- SnSSe/PtSe₂ heterobilayer (top/bottom) in AbC/BaC stacking, upper layer S-Sn-Se bottom to top, stacking listed bottom to top, anions in uppercase, layers strained to a common in-plane lattice constant: DFT (LDA) (remark: not checked against measurements) total energy relative to the AbC AcB stacking -13.74 meV per unit cell, interlayer spacing d (between the facing atomic planes) 2.743 Å, potential step ΔV (upper minus lower vacuum) 130.3 mV, rigid-layer shear mode frequency 18.4 cm⁻¹, wavenumber of the rigid-layer breathing mode 31.0 cm⁻¹
- antiparallel bilayer of CdI2-type ZnBr2 on ZrSe2 in AbC CbA stacking, stacking listed bottom to top, anions in uppercase, layers strained to a common in-plane lattice constant: r²SCAN+rVV10 (remark: not checked against measurements) total energy relative to the AbC AcB stacking 65.85 meV per unit cell, interlayer spacing d (between the facing atomic planes) 3.798 Å, potential step ΔV (upper minus lower vacuum) 99.9 mV
- a bilayer of PtSSe (Se-Pt-S from the bottom) on SnS2 in AbC CbA stacking, sites lettered from the bottom, anions in capitals, strained to a common lattice: r²SCAN+rVV10 (remark: not checked against measurements) total energy relative to the AbC AcB stacking 75.53 meV per unit cell, interlayer spacing d (between the facing atomic planes) 3.789 Å, potential step ΔV (upper minus lower vacuum) -768.4 mV